Computed values

Compound, Case, Method, Remark, Ni-O distance to the leaving ligand in the reactant [Å], Ni-N distance to the leaving ligand in the reactant [Å], Total Wiberg-Mayer bond order to the leaving ligand, Bader charge on the leaving ligand in the reactant [e], Electronic dissociation energy to unrelaxed fragments [kJ/mol]
gas-phase reaction Ni(dmap)2 → Ni(dmap) + dmap, dmap: 1-dimethylamino-2-propoxo, PBE0-D3(BJ), a ground state's spin is unsure, 1.834, 1.952, 0.80, -0.50, 480